Relaxed structures from a DFT study of O on N's site at the threading screw (c-type) dislocation in AlN (P63mc)

They can include metastable forms and reference structures, such as a clean host or a free molecule. Learned potentials proposed many of the starting structures, and made any amorphous part.

The defect in the dipole's cell (Al336N335O, charge -1), relaxed in r2SCAN:
672
Lattice="17.0646 -18.8737 2.4891 20.2065 18.8737 -2.4891 0 0 9.9566" pbc="T T T"
N 26.636 11.691 -1.435
N 15.836 14.33 -1.356
N 17.372 11.67 -1.341
N 23.542 11.702 -1.251
N 20.45 11.695 -1.219
N 18.898 14.409 -1.134
N 21.996 14.408 -1.076
Al 14.228 9.881 -1.01
Al 26.662 9.887 -0.89
Al 15.8 7.218 -0.811
Al 17.347 9.883 -0.766
Al 15.791 12.545 -0.839
N 20.438 17.115 -0.846
Al 25.102 7.206 -0.75
Al 20.446 9.889 -0.658
Al 23.55 9.896 -0.699
Al 25.109 12.583 -0.693
Al 18.899 7.189 -0.636
Al 22.005 7.188 -0.613
Al 18.888 12.59 -0.643
Al 21.996 12.59 -0.593
Al 17.32 15.286 -0.567
Al 17.349 4.501 -0.535
Al 23.588 4.487 -0.491
Al 20.459 4.495 -0.438
Al 20.438 15.284 -0.428
Al 18.905 1.807 -0.196
Al 22.019 1.802 -0.165
Al 25.201 1.764 -0.216
N 4.911 4.507 -0.121
Al 1.797 0.886 0.049
Al 17.321 -0.879 0.124
Al 20.442 -0.882 0.131
Al 4.891 0.883 0.068
Al 32.808 0.897 0.084
Al 35.963 0.88 0.064
N 32.806 4.492 0.128
N 7.976 4.612 0.096
Al 14.125 -0.921 0.213
Al 23.555 -0.876 0.205
Al 7.933 0.927 0.241
N 9.329 2.073 0.168
N 28.039 -2.059 0.333
Al 26.635 -0.856 0.415
N 9.594 7.199 0.416
Al 15.773 -3.577 0.508
Al 6.448 3.594 0.472
N 11.067 -4.495 0.594
Al 25.088 -3.583 0.614
N 29.646 4.407 0.572
N 11.155 4.498 0.598
N 11.15 9.879 0.57
N 29.774 -4.525 0.715
Al 11.056 1.495 0.674
Al 12.668 -3.527 0.826
Al 31.279 3.466 0.769
Al 7.974 6.344 0.815
N 12.705 7.195 0.775
N 28.18 7.182 0.846
Al 26.604 -6.34 0.946
Al 29.692 -1.378 0.943
Al 9.442 3.767 0.884
N 14.255 9.885 0.891
N 7.972 -4.481 1.041
N 31.473 -1.946 1.036
N 26.628 9.877 1.009
Al 28.093 -3.733 1.059
N 12.867 1.956 1.05
N 14.278 4.548 1.113
N 26.608 4.474 1.113
N 15.814 7.203 1.09
N 25.071 7.191 1.144
N 17.358 9.893 1.134
N 15.807 12.585 1.057
Al 11.129 -6.28 1.167
N 9.555 -1.739 1.208
Al 29.758 6.227 1.211
Al 11.114 6.298 1.18
N 20.444 9.895 1.243
N 23.533 9.9 1.201
N 25.085 12.598 1.209
Al 9.569 -8.982 1.294
Al 29.736 -6.313 1.299
N 4.892 -4.471 1.326
N 18.898 7.18 1.264
N 21.99 7.183 1.289
Al 12.669 8.99 1.335
N 18.899 12.609 1.257
N 21.99 12.606 1.307
N 17.345 15.321 1.328
N 17.343 4.47 1.365
N 23.538 4.469 1.413
Al 28.218 8.97 1.441
Al 8.01 -6.297 1.535
Al 9.56 -3.619 1.499
N 6.423 -1.772 1.51
N 34.388 -1.734 1.548
N 20.438 4.471 1.463
Al 14.223 11.679 1.48
N 20.443 15.309 1.47
Al 31.315 -3.672 1.602
N 3.34 -1.766 1.639
N 15.764 1.745 1.602
Al 28.112 3.511 1.641
Al 12.701 3.675 1.571
Al 14.234 6.339 1.59
Al 26.651 6.285 1.622
Al 15.785 9 1.629
Al 26.646 11.65 1.647
N 24.969 1.734 1.683
N 18.868 1.766 1.705
N 21.95 1.764 1.737
Al 25.098 8.982 1.707
Al 17.336 11.685 1.738
Al 15.769 14.379 1.707
Al 17.334 6.293 1.828
Al 18.89 8.986 1.802
Al 21.996 8.988 1.832
Al 23.546 11.686 1.827
Al 6.46 -3.608 1.898
N 1.792 0.929 1.948
Al 15.772 3.604 1.935
Al 20.443 6.29 1.928
Al 23.551 6.286 1.872
Al 20.438 11.689 1.856
Al 18.873 14.391 1.94
Al 3.346 -3.597 2.049
N 17.304 -0.932 2.02
N 20.427 -0.928 2.034
N 4.894 0.931 1.973
N 35.944 0.94 1.958
N 32.728 1.023 2.019
N 27.858 1.738 1.998
Al 25.092 3.565 2.004
Al 21.989 14.383 2
N 14.097 -0.977 2.135
N 23.536 -0.943 2.116
Al 32.771 -0.894 2.147
N 7.936 0.939 2.104
Al 18.884 3.598 2.103
Al 21.993 3.595 2.127
Al 7.879 -0.888 2.21
Al 10.676 -0.733 2.19
Al 29.217 0.575 2.233
Al 14.133 0.945 2.204
Al 20.426 17.075 2.23
N 18.866 -14.372 2.299
N 18.873 -3.612 2.292
N 21.985 -3.618 2.335
N 26.618 -1.009 2.315
Al 1.784 -0.906 2.336
Al 4.883 -0.91 2.312
Al 35.936 -0.901 2.311
N 15.741 -14.367 2.363
N 15.754 -3.617 2.404
Al 17.313 0.908 2.365
Al 20.417 0.907 2.419
N 10.959 0.984 2.425
N 6.467 3.62 2.378
N 17.313 -11.684 2.488
N 20.424 -11.678 2.477
N 18.873 -8.987 2.521
N 17.319 -6.297 2.502
N 20.429 -6.296 2.467
N 25.091 -3.645 2.519
Al 26.387 0.813 2.48
Al 23.48 0.903 2.455
N 23.52 -11.649 2.612
N 15.764 -8.998 2.619
N 21.978 -8.98 2.571
N 23.541 -6.309 2.584
Al 3.345 1.783 2.645
N 14.194 -11.676 2.65
N 14.208 -6.336 2.688
N 12.639 -3.68 2.731
Al 15.746 -1.768 2.748
Al 18.874 -1.782 2.703
Al 21.984 -1.788 2.75
Al 34.375 1.786 2.677
N 9.548 3.69 2.743
N 31.268 3.677 2.695
N 8.019 6.321 2.715
Al 17.309 -15.291 2.825
Al 20.414 -15.295 2.83
N 25.096 -9.001 2.763
N 26.644 -6.336 2.847
N 29.712 -1.165 2.82
Al 6.427 1.784 2.761
N 12.638 -8.99 2.863
N 28.171 -3.7 2.95
Al 25.08 -1.814 2.917
Al 14.202 -15.294 2.957
Al 18.871 -12.596 3.011
N 11.064 -11.69 2.951
Al 17.33 -4.478 2.986
Al 20.429 -4.479 2.953
Al 9.488 1.844 3.041
Al 4.901 4.484 2.955
Al 15.768 -12.594 3.093
Al 21.965 -12.588 3.076
Al 17.33 -9.897 3.132
Al 20.423 -9.888 3.112
Al 18.88 -7.184 3.085
Al 21.972 -7.181 3.13
N 11.081 -6.299 3.068
Al 23.525 -4.492 3.068
N 11.154 6.271 3.081
N 29.744 6.334 3.107
Al 23.51 -9.874 3.241
N 9.528 -8.989 3.192
Al 15.79 -7.203 3.192
N 29.773 -6.305 3.198
Al 14.244 -4.537 3.181
Al 7.972 4.518 3.227
Al 32.874 4.536 3.157
N 12.704 8.966 3.236
Al 12.659 -12.596 3.319
Al 14.224 -9.891 3.299
Al 25.065 -7.205 3.323
Al 12.731 -1.957 3.321
Al 31.327 1.955 3.318
N 28.186 8.998 3.341
N 7.951 -6.329 3.434
Al 26.587 -4.536 3.375
N 9.419 -3.724 3.369
Al 28.156 -1.875 3.354
N 14.26 11.665 3.379
Al 26.628 -9.884 3.498
Al 12.676 -7.201 3.464
N 31.318 -3.578 3.494
N 12.67 3.518 3.469
N 28.093 3.84 3.517
N 14.247 6.268 3.484
N 26.585 6.356 3.517
Al 9.561 7.187 3.487
N 15.805 8.971 3.527
N 26.629 11.677 3.548
Al 11.114 -9.904 3.591
Al 28.18 -7.198 3.623
N 25.069 9.007 3.606
Al 11.118 9.881 3.65
N 17.364 11.674 3.635
N 15.835 14.364 3.595
Al 11.099 -4.51 3.658
Al 11.07 4.491 3.695
Al 29.747 4.565 3.695
N 17.346 6.266 3.727
N 18.901 8.973 3.701
N 21.99 8.985 3.734
N 23.539 11.706 3.727
Al 9.562 -7.21 3.818
Al 29.719 -4.516 3.794
N 6.421 -3.576 3.807
N 10.963 -1.382 3.793
N 29.688 1.273 3.842
N 15.786 3.56 3.826
N 20.44 6.272 3.828
N 23.527 6.276 3.775
N 20.449 11.692 3.758
N 18.904 14.398 3.843
N 3.332 -3.57 3.949
N 25.071 3.561 3.909
Al 12.66 7.185 3.865
Al 28.207 7.202 3.913
N 22 14.408 3.902
N 18.886 3.571 4.001
N 21.98 3.57 4.027
Al 14.223 9.878 3.969
N 7.9 -0.871 4.057
N 32.79 -0.815 4.054
N 14.129 0.864 4.12
Al 27.959 2.01 4.072
Al 26.654 9.88 4.089
Al 15.786 12.567 4.124
N 20.455 17.108 4.131
Al 7.96 -4.595 4.155
Al 9.284 -2.057 4.196
Al 31.099 -1.756 4.151
N 1.785 -0.876 4.235
N 4.874 -0.876 4.212
N 35.943 -0.867 4.205
Al 14.198 4.485 4.167
Al 26.588 4.613 4.235
Al 15.775 7.188 4.167
Al 25.079 7.228 4.228
Al 17.336 9.88 4.21
N 26.509 0.791 4.329
N 17.31 0.875 4.258
N 20.423 0.878 4.318
Al 12.472 1.769 4.285
Al 18.884 7.186 4.34
Al 20.441 9.888 4.32
Al 23.542 9.903 4.279
Al 18.888 12.583 4.334
Al 25.109 12.585 4.285
Al 4.891 -4.502 4.403
N 23.51 0.874 4.357
Al 17.317 4.492 4.44
Al 21.992 7.192 4.367
Al 21.995 12.591 4.385
Al 17.333 15.271 4.411
N 3.381 1.812 4.545
Al 20.437 4.495 4.54
Al 23.547 4.493 4.488
Al 20.443 15.28 4.549
Al 6.424 -1.809 4.644
N 15.811 -1.822 4.644
N 18.9 -1.81 4.602
Al 34.333 -1.785 4.591
Al 15.712 1.802 4.621
N 34.471 1.854 4.567
N 17.308 -15.252 4.724
N 20.421 -15.26 4.731
Al 3.334 -1.806 4.723
N 22.015 -1.814 4.651
N 6.516 1.807 4.662
N 14.191 -15.234 4.849
N 25.159 -1.833 4.822
Al 18.865 1.806 4.777
Al 21.976 1.808 4.828
Al 25.079 1.793 4.831
N 18.875 -12.574 4.911
N 17.337 -4.503 4.885
N 20.447 -4.498 4.854
N 9.698 1.852 4.899
N 4.938 4.498 4.858
N 15.762 -12.565 4.992
N 21.983 -12.571 4.977
N 17.33 -9.89 5.032
N 20.435 -9.883 5.013
N 18.887 -7.192 4.985
N 21.995 -7.189 5.032
N 23.566 -4.506 4.972
Al 1.818 0.888 5.025
Al 35.998 0.896 5.022
Al 17.303 -17.085 5.123
N 23.539 -9.878 5.141
N 15.791 -7.22 5.09
N 14.27 -4.607 5.077
Al 17.355 -0.882 5.093
Al 20.454 -0.884 5.112
Al 4.93 0.88 5.057
N 8.056 4.51 5.118
N 32.927 4.669 5.053
N 12.651 -12.526 5.205
N 14.211 -9.868 5.196
N 25.105 -7.207 5.221
N 12.913 -2.067 5.155
Al 14.309 -0.925 5.24
Al 23.571 -0.883 5.189
Al 8.125 0.92 5.17
Al 32.977 0.944 5.157
N 31.607 2.158 5.173
N 26.675 -4.521 5.267
N 28.388 -1.787 5.293
Al 15.763 -14.389 5.446
Al 18.867 -14.393 5.377
N 26.661 -9.896 5.397
N 12.651 -7.193 5.365
Al 18.895 -3.576 5.371
Al 21.998 -3.577 5.416
Al 26.707 -0.849 5.403
N 9.607 7.188 5.385
N 11.093 -9.867 5.488
N 28.223 -7.212 5.522
Al 20.437 -6.275 5.547
Al 15.797 -3.593 5.47
Al 6.474 3.577 5.467
N 11.151 9.873 5.549
Al 17.33 -11.693 5.567
Al 20.423 -11.688 5.555
Al 18.883 -8.984 5.599
Al 17.343 -6.283 5.576
N 11.088 -4.494 5.558
Al 25.098 -3.576 5.618
Al 11.18 -1.5 5.649
Al 29.848 1.544 5.642
N 11.177 4.494 5.588
N 29.759 4.604 5.584
Al 14.231 -11.671 5.72
Al 23.51 -11.673 5.699
Al 15.796 -8.999 5.698
Al 21.975 -8.976 5.652
N 9.534 -7.191 5.718
Al 23.536 -6.279 5.666
N 29.794 -4.526 5.686
Al 25.077 -8.991 5.842
Al 14.269 -6.343 5.78
Al 9.577 3.521 5.806
Al 31.444 3.861 5.823
Al 8.015 6.289 5.785
N 12.702 7.183 5.761
N 28.176 7.233 5.821
Al 12.679 -8.986 5.938
Al 26.634 -6.298 5.922
Al 12.799 -3.767 5.86
N 14.256 9.873 5.868
Al 11.124 -11.664 6.021
Al 28.2 -3.572 5.981
N 9.37 -1.957 6.01
N 14.267 4.481 6.049
N 26.632 9.914 5.989
N 15.829 12.548 6.025
Al 11.126 -6.297 6.13
N 7.96 -4.546 6.059
N 31.345 -1.797 6.116
N 28.088 2.011 6.053
N 26.561 4.595 6.118
N 15.808 7.182 6.062
N 25.061 7.233 6.128
N 17.361 9.875 6.108
N 12.686 1.735 6.216
Al 11.111 6.278 6.17
Al 29.784 6.36 6.212
N 18.899 7.176 6.241
N 20.446 9.894 6.221
N 23.53 9.916 6.179
N 18.906 12.598 6.236
N 25.094 12.614 6.185
Al 9.568 -8.988 6.268
Al 29.734 -6.3 6.286
N 4.893 -4.466 6.303
N 17.345 4.473 6.343
N 21.988 7.188 6.267
Al 12.67 8.98 6.314
N 21.995 12.61 6.285
N 17.364 15.299 6.32
Al 28.183 3.758 6.43
N 20.446 4.471 6.442
N 23.537 4.476 6.389
Al 28.219 9.012 6.419
N 20.456 15.306 6.448
Al 8.004 -6.338 6.536
Al 9.538 -3.678 6.527
Al 31.308 -3.631 6.514
N 34.423 -1.775 6.494
N 6.471 -1.745 6.541
N 15.82 1.774 6.525
Al 12.681 3.617 6.505
Al 14.229 6.296 6.544
Al 14.23 11.666 6.45
N 3.358 -1.764 6.624
Al 26.641 6.363 6.627
Al 15.784 8.985 6.602
Al 26.667 11.694 6.626
Al 29.856 -0.96 6.739
N 18.899 1.769 6.677
N 22.008 1.769 6.724
N 25.143 1.762 6.719
Al 25.097 9.016 6.69
Al 17.349 11.661 6.715
Al 15.814 14.307 6.699
Al 17.336 6.292 6.806
Al 23.553 6.297 6.849
Al 18.895 8.98 6.78
Al 21.998 8.992 6.811
Al 20.446 11.687 6.836
Al 23.554 11.699 6.805
Al 6.466 -3.603 6.877
N 1.831 0.928 6.925
N 36.027 0.937 6.925
Al 15.78 3.608 6.912
Al 20.447 6.29 6.907
Al 18.893 14.38 6.921
N 17.34 -17.051 7.019
Al 3.351 -3.595 7.031
N 17.351 -0.929 6.998
N 20.458 -0.924 7.012
N 4.944 0.932 6.952
N 33.061 0.919 7.002
Al 25.117 3.615 6.984
Al 22.003 14.386 6.979
N 14.302 -0.942 7.106
N 23.583 -0.926 7.083
Al 32.889 -0.907 7.126
N 8.148 0.976 7.09
Al 18.894 3.6 7.079
Al 22.006 3.6 7.113
Al 8.101 -0.946 7.155
Al 11.583 0.708 7.192
Al 14.371 0.883 7.22
Al 20.449 17.073 7.207
N 15.773 -14.352 7.346
N 18.884 -14.371 7.278
N 18.891 -3.608 7.272
N 22.004 -3.608 7.314
Al 1.802 -0.906 7.314
Al 4.921 -0.909 7.295
N 26.769 -0.946 7.296
Al 35.959 -0.905 7.276
N 30.126 0.81 7.28
Al 17.361 0.912 7.34
N 20.44 -6.294 7.447
N 15.779 -3.617 7.376
N 11.268 -1.008 7.417
Al 20.459 0.912 7.396
Al 23.591 0.92 7.433
N 6.49 3.616 7.362
N 17.329 -11.675 7.467
N 20.438 -11.681 7.457
N 18.883 -8.986 7.5
N 17.332 -6.296 7.478
N 25.12 -3.607 7.511
Al 26.82 0.997 7.463
N 23.546 -11.68 7.596
N 14.233 -11.619 7.621
N 15.781 -8.979 7.597
N 21.99 -8.985 7.551
N 23.552 -6.298 7.565
Al 3.378 1.783 7.62
N 25.102 -9.006 7.739
N 14.227 -6.316 7.68
N 12.695 -3.694 7.721
Al 18.906 -1.778 7.685
Al 22.019 -1.773 7.726
Al 6.502 1.766 7.697
Al 34.514 1.789 7.698
Al 31.562 1.869 7.716
N 9.606 3.676 7.711
N 31.329 3.734 7.671
N 8.033 6.331 7.677
Al 17.328 -15.288 7.805
Al 20.432 -15.295 7.808
N 12.651 -8.962 7.839
N 26.653 -6.342 7.813
Al 15.819 -1.783 7.769
Al 14.223 -15.261 7.917
N 11.096 -11.624 7.93
Al 20.445 -4.475 7.932
N 28.214 -3.702 7.868
Al 25.144 -1.742 7.877
Al 4.914 4.478 7.937
Al 18.882 -12.594 7.99
N 11.086 -6.269 8.032
Al 17.347 -4.48 7.961
Al 23.546 -4.473 8.05
Al 12.756 -1.851 8.032
Al 15.783 -12.577 8.066
Al 21.978 -12.597 8.058
Al 17.339 -9.89 8.112
Al 20.432 -9.889 8.091
Al 18.89 -7.182 8.063
Al 21.983 -7.18 8.109
N 11.158 6.293 8.072
N 29.751 6.329 8.11
Al 23.523 -9.891 8.218
N 9.534 -8.954 8.171
Al 15.804 -7.191 8.178
N 29.773 -6.317 8.187
Al 14.274 -4.517 8.208
O 28.176 3.91 8.244
Al 8 4.532 8.157
Al 32.906 4.532 8.195
N 12.707 8.977 8.213
Al 12.714 -12.494 8.306
Al 14.243 -9.855 8.279
Al 25.072 -7.207 8.296
Al 26.615 -4.542 8.316
Al 9.52 1.953 8.293
N 28.189 9 8.319
Al 12.684 -7.178 8.437
N 7.99 -6.264 8.431
N 31.398 -3.711 8.405
N 9.571 -3.523 8.424
N 12.822 3.72 8.373
N 14.288 6.323 8.445
N 14.264 11.663 8.351
Al 26.63 -9.896 8.474
Al 28.106 -1.964 8.453
N 26.626 6.318 8.522
Al 9.562 7.191 8.47
N 15.818 8.988 8.503
Al 11.127 -9.856 8.572
Al 28.18 -7.205 8.604
N 29.834 -1.288 8.606
Al 29.803 4.523 8.639
N 25.082 8.999 8.588
Al 11.117 9.877 8.628
Al 11.17 -4.492 8.657
Al 11.143 4.507 8.656
N 17.36 6.275 8.708
N 23.542 6.272 8.748
N 18.909 8.974 8.681
N 21.996 8.983 8.712
Al 9.579 -7.178 8.81
Al 29.745 -4.521 8.763
N 6.451 -3.558 8.768
N 11.284 1.368 8.784
N 15.819 3.574 8.822
N 20.452 6.272 8.807
Al 12.677 7.2 8.831
N 3.349 -3.567 8.93
N 25.125 3.571 8.874
Al 28.225 7.206 8.907
N 32.91 -0.874 8.998
N 18.909 3.572 8.978
N 22.008 3.574 9.01
Al 8.039 -4.483 9.115
N 8.11 -0.865 9.069
N 14.346 0.866 9.066
Al 31.463 -2.008 9.158
Al 9.772 -1.766 9.225
N 1.806 -0.876 9.213
N 4.927 -0.875 9.188
N 35.974 -0.872 9.178
Al 29.837 0.591 9.206
N 17.368 0.877 9.238
Al 12.961 2.051 9.196
Al 26.691 4.527 9.181
Al 14.28 4.591 9.166
N 26.716 0.811 9.334
N 20.454 0.879 9.293
N 23.561 0.877 9.316
Al 4.92 -4.487 9.38
N 3.351 1.813 9.519
Al 6.527 -1.8 9.563
N 18.877 -1.807 9.585
N 22.001 -1.809 9.626
Al 34.401 -1.8 9.6
N 6.436 1.824 9.592
N 31.269 1.805 9.606
N 34.401 1.816 9.597
N 17.325 -15.253 9.707
N 20.437 -15.26 9.708
Al 3.368 -1.802 9.693
N 15.737 -1.806 9.67
Al 15.818 1.808 9.663
N 14.21 -15.24 9.827
N 20.436 -4.495 9.832
N 25.11 -1.825 9.773
N 18.878 -12.571 9.89
N 17.314 -4.494 9.864
N 23.55 -4.509 9.948
N 12.556 -1.853 9.889
N 15.766 -12.558 9.967
N 21.987 -12.577 9.957
N 17.324 -9.88 10.012
N 20.432 -9.882 9.991
N 18.877 -7.186 9.964
N 21.987 -7.19 10.008
Al 17.348 -17.087 10.105
N 23.534 -9.884 10.115
N 15.767 -7.19 10.076
N 14.193 -4.51 10.098
N 12.668 -12.528 10.209
N 14.21 -9.86 10.179
N 25.086 -7.23 10.194
N 26.622 -4.604 10.213
N 12.637 -7.184 10.336
Al 18.882 -3.574 10.348
Al 15.776 -14.381 10.417
Al 18.879 -14.391 10.356
N 26.659 -9.896 10.375
Al 21.989 -3.575 10.39
Al 17.331 -11.687 10.545
Al 20.426 -11.688 10.533
N 11.093 -9.865 10.471
N 28.214 -7.22 10.505
Al 20.43 -6.273 10.524
Al 18.88 -8.98 10.577
Al 21.973 -8.977 10.627
Al 17.332 -6.274 10.559
Al 23.528 -6.283 10.639
Al 14.242 -11.664 10.71
Al 23.514 -11.677 10.669
Al 15.787 -8.98 10.679
N 9.538 -7.182 10.707
Al 25.068 -9.003 10.819
Al 14.23 -6.289 10.753
Al 12.677 -8.975 10.92
Al 11.131 -11.663 11.014
N 17.309 -17.059 12.006
